Computed values

We ran DFT-r2SCAN on Mo substituting for Si at the (011) twin boundary in MnP-type NiSi (one solute atom per 0.66 nm²) (remark: not checked against measurements) and found that its solute-induced change in the work of separation per solute atom in the Rice-Wang model, lowest-energy site on either fracture surface (negative = embrittling) is -0.50 eV, its Δ(2γ_int), solute at its most stable site on either fracture surface is -0.12 J/m^2 and its FS segregation energy of the solute from a substitutional site in bulk NiSi, minimum-energy site on either fracture surface (negative = bound) is -0.51 eV.
When Pd solute at the Σ3 (112)[11̄0] STGB in fcc Rh (one solute per 0.71 nm² of boundary area) is calculated with DFT-PBEsol (remark: only its sign in r2SCAN was checked against measurements), the Rice-Wang strengthening energy per solute atom (positive = strengthening, negative = embrittling), solute left at its as-cleaved site is -0.13 eV.
We ran DFT-r2SCAN on Hf at the Σ13 (431)[1̄11] symmetric tilt grain boundary in bcc Mo (one solute per 1.01 nm² of boundary area) (remark: only its sign was checked against measurements) and found that its solute-induced change in the work of separation per solute atom in the Rice-Wang model, lowest-energy site on either fracture surface (negative = embrittling) is 0.08 eV and its Δ(2γ_int), solute at its most stable site on either fracture surface is 0.01 J/m^2.
When Sb substituting for Si at the metastable form of the coincidence interface of Si-terminated NiSi2(111) with N-terminated TiN(111) (1 solute per 0.88 nm², 7:12 surface unit cell match, twist angle 10.9°, TiN strain -2.8% and -2.8%) is calculated with DFT-PBEsol (remark: the same calculation in r2SCAN missed its lab check; an idealized interface, with no sites tried inside the TiN; the clean interface may be only metastable; the fracture surfaces are metastable; the conductor would break within itself first), the Rice-Wang strengthening energy per solute atom (positive = strengthening, negative = embrittling), solute remaining on the NiSi₂ surface is -1.71 eV.
When Ar at the Cu(111)/TiN(111) coincidence interface with N-terminated TiN (1 solute per 0.66 nm², 4:3 surface unit cell match, twist angle 30°, TiN strain -2.4% and -2.4%) is calculated with RPBE (remark: the same calculation in r2SCAN missed its lab check; an idealized interface, with no sites tried inside the TiN), the Rice-Wang strengthening energy per solute atom (positive = strengthening, negative = embrittling), solute remaining on the TiN surface is -4.89 eV.
We ran DFT-PBEsol on Zr at the Ru(0001)/TiN(111) coincidence interface with Ti-terminated TiN (1 solute per 1.01 nm², 16:13 surface unit cell match, twist angle 13.9°, TiN strain 0.3% and 0.3%) (remark: the same calculation in r2SCAN missed its lab check; an idealized interface, with no sites tried inside the TiN; the conductor would break within itself first) and found that its Rice-Wang strengthening energy per solute atom (positive = strengthening, negative = embrittling), solute remaining on the TiN surface is 1.49 eV.
When N at the Σ5 symmetric tilt grain boundary on the (210) plane with [001] tilt axis in fcc Ag (one solute per 0.75 nm² of boundary area) is calculated with DFT-PBEsol (remark: only its sign in r2SCAN was checked against measurements), the solute-induced change in the work of separation per solute atom in the Rice-Wang model, lowest-energy site on either fracture surface (negative = embrittling) is -0.20 eV.
When Cu occupying Mo sites at the coincidence-lattice interface of tetragonal MoSi₂(110) against N-terminated TiN(111) (1 solute per 0.71 nm², 4:9 surface unit cell match, twist angle 0.1°, TiN strain 0.9% and 0.6%) is calculated with DFT-r2SCAN (remark: this method missed its lab check; an idealized interface, with no sites tried inside the TiN; the fracture surfaces are metastable), the Rice-Wang strengthening energy per solute atom (positive = strengthening, negative = embrittling), solute remaining on the MoSi₂ surface is -1.29 eV and the change in work of separation per unit area, solute on the MoSi₂ fracture surface is -0.29 J/m^2.
We ran DFT-PBEsol on Ar at the Σ13 symmetric tilt grain boundary of fcc Cu with boundary plane (320) and tilt axis [001] (one solute per 0.69 nm² of boundary area) (remark: only its sign in r2SCAN was checked against measurements) and found that its solute-induced change in the work of separation per solute atom in the Rice-Wang model, lowest-energy site on either fracture surface (negative = embrittling) is -4.37 eV.
We ran DFT-r2SCAN on Ag impurity at the coincidence interface of (110)-oriented Mo and (0001)-oriented Ti (area per solute 1.05 nm², surface cell ratio 15:14, relative rotation 0.4°, residual Ti strain 1.4% / -0.6%) (remark: this method missed its lab check; an idealized interface, with no sites tried inside the Ti; the partner has distorted; a lower, rearranged form isn't counted; the host has moments that may be an artifact) and found that its solute-induced change in the work of separation per solute atom in the Rice-Wang model, solute on the Ti side after fracture (negative = embrittling) is -1.28 eV and its work of separation with solute minus that without, per area (solute on the Ti side of the fracture) is -0.19 J/m^2.
We ran DFT-r2SCAN on Zr substituting for Co at the coincidence interface of Si-terminated CoSi2(111) with Ta-terminated WC-type TaN(0001) (one solute atom per 0.86 nm², matched at 7:12 surface cells, rotated by 10.9°, TaN strained by -2.2% and -2.2%) (remark: this method missed its lab check; an idealized interface, with no sites tried inside the TaN; the conductor would break within itself first) and found that its Rice-Wang strengthening energy per solute atom (positive = strengthening, negative = embrittling), solute remaining on the CoSi₂ surface is -0.24 eV and its change in work of separation per unit area, solute on the CoSi₂ fracture surface is -0.04 J/m^2.